Computed values

a free-standing (011) film of 3 cation layers cut from polar orthorhombic (Pca21) HfO2 (polar axis c, bare, faces named by its polarization as cut) was studied in r²SCAN+rVV10 (remark: not checked against measurements; the film left that phase as it relaxed, and what it became depends on the search), where its avg. cation Bader charge, cation layer no. 1 from positive polar face equals 2.57 e, its avg. cation Bader charge, cation layer no. 2 from positive polar face equals 2.62 e and its avg. cation Bader charge, cation layer no. 3 from positive polar face equals 2.57 e. Within r²SCAN+rVV10, a nonpolar o-phase (Pbcn) ZrO2 (111) film with 2 layers of metal ions and vacuum on both sides (Miller indices referred to a 5.0 × 5.6 × 5.2 Å cell, clean surface) (remark: not checked against measurements; the Pbcn crystal isn't quite a minimum; it may have no barrier to the lower form; only metastable) is found to have a mean cation Bader charge QB in cation layer 1 from the surface, averaged over the upper and lower faces of 2.63 e. the 10-cation-layer free-standing (0001) slab of hexagonal wurtzite AlN (P63mc) (2×2 cell, with 1 × (N³⁻ added on the positive face and N³⁻ taken off on the negative face) per 33 Å² cell) was studied in r²SCAN+rVV10 (remark: not checked against measurements), where its avg. cation Bader charge, cation layer no. 1 from positive polar face equals 2.37 e, its avg. cation Bader charge, cation layer no. 2 from positive polar face equals 2.41 e, its avg. cation Bader charge, cation layer no. 3 from positive polar face equals 2.42 e, its avg. cation Bader charge, cation layer no. 4 from positive polar face equals 2.42 e, its avg. cation Bader charge, cation layer no. 5 from positive polar face equals 2.42 e and its avg. cation Bader charge, cation layer no. 6 from positive polar face equals 2.42 e. a free-standing (10-11) film of 6 cation layers cut from hexagonal (P-3m1) La2O3 (indexed on a 3.9 × 3.9 × 6.1 Å cell, bare) was studied in r²SCAN+rVV10 (remark: not checked against measurements), where its mean cation Bader charge QB in cation layer 1 from the surface, averaged over the upper and lower faces equals 2.01 e, its mean cation Bader charge QB in cation layer 2 from the surface, averaged over the upper and lower faces equals 2.08 e and its mean cation Bader charge QB in cation layer 3 from the surface, averaged over the upper and lower faces equals 2.07 e. a substrate-free film with 6 layers of cations cut parallel to (001) from a theta-phase Al2O3 crystal (C2/m) (indexed on a 11.8 × 2.9 × 5.6 Å cell, 2×1 cell, with 1 × (O added as a peroxide) on each face per 34 Å² cell) was studied in r²SCAN+rVV10 (remark: not checked against measurements), where its mean cation Bader charge QB in cation layer 1 from the surface, averaged over the upper and lower faces equals 2.50 e, its mean cation Bader charge QB in cation layer 2 from the surface, averaged over the upper and lower faces equals 2.50 e and its mean cation Bader charge QB in cation layer 3 from the surface, averaged over the upper and lower faces equals 2.50 e. a freestanding (112)-oriented tetragonal Hf0.5Zr0.5O2 (P42/nmc) thin film with a thickness of 8 cation layers (1 NH-for-O substitution(s) per 37 Å² surface cell on each side, layer-by-layer Hf/Zr ordering, indices of the 3.6 × 3.6 × 5.2 Å bulk cell) was studied in r²SCAN+rVV10 (remark: not checked against measurements; it may have no barrier to the lower form; sensitive to the arrangement of H; only metastable), where its ⟨q_Bader⟩ of cations in cation layer 1 (numbered from the higher-E_vac side) equals 2.58 e, its ⟨q_Bader⟩ of cations in cation layer 2 (numbered from the higher-E_vac side) equals 2.65 e, its ⟨q_Bader⟩ of cations in cation layer 3 (numbered from the higher-E_vac side) equals 2.69 e, its ⟨q_Bader⟩ of cations in cation layer 4 (numbered from the higher-E_vac side) equals 2.67 e, its ⟨q_Bader⟩ of cations in cation layer 5 (numbered from the higher-E_vac side) equals 2.68 e and its ⟨q_Bader⟩ of cations in cation layer 6 (numbered from the higher-E_vac side) equals 2.66 e. a free-standing (100) film of 4 cation layers cut from rock salt (Fm-3m) GaN (bare) was studied in r²SCAN+rVV10 (remark: not checked against measurements), where its mean cation Bader charge QB in cation layer 1 from the surface, averaged over the upper and lower faces equals 1.67 e and its mean cation Bader charge QB in cation layer 2 from the surface, averaged over the upper and lower faces equals 1.71 e. Within r²SCAN+rVV10, a freestanding TiO2 thin film with (100) surfaces and 10 cation layers derived from the orthorhombic α-PbO2-type structure (Pbcn) (Miller indices referred to a 4.5 × 5.5 × 4.9 Å cell, clean surface) (remark: not checked against measurements) is found to have a mean cation Bader charge QB in cation layer 1 from the surface, averaged over the upper and lower faces of 2.24 e, a mean cation Bader charge QB in cation layer 2 from the surface, averaged over the upper and lower faces of 2.35 e, a mean cation Bader charge QB in cation layer 3 from the surface, averaged over the upper and lower faces of 2.35 e, a mean cation Bader charge QB in cation layer 4 from the surface, averaged over the upper and lower faces of 2.35 e and a mean cation Bader charge QB in cation layer 5 from the surface, averaged over the upper and lower faces of 2.35 e.